amorphous InGaZnO_x (In/Ga/Zn molar ratio 5/1/6), O atom (neighbours Ga at 1.81 Å (which has 4 O), Zn at 2.13 Å (4 O), In at 2.18 Å (6 O), In at 2.30 Å (6 O)), defect-free, quenched sample 7, rearranged to a lower form, 1 eV broadening, energy scale calibrated to ZnO's measured peak by LAK with a full core hole on r²SCAN geometries (remark: not checked against measurements; a learned potential made the glass) => X-ray absorption cross-section σ at O K-edge peak 1 of 3 1.18 Mb, X-ray absorption cross-section σ at the 2nd of 3 O K-edge peaks 0.63 Mb, O K-edge absorption cross section at the 3rd of 3 peaks 0.54 Mb
wurtzite aluminum nitride [P6₃mc], Ca_Al–C_N complex, charge +1, spin 1/2, about Cs symmetry, nucleus: Ca with 3 N at 2.17 to 2.23 Å and 1 C at 2.31 Å, part of the defect, 2.23 Å from the atom with the most spin by r²SCAN on HSE06 geometries (remark: this charge is never the stable one; rough, as it's sensitive to the k-mesh; the isotropic part lacks core polarization) => ⁴³Ca Fermi-contact hyperfine constant -6.21 MHz, anisotropic ⁴³Ca hyperfine constant b (A∥ = a + 2b) -7.15 MHz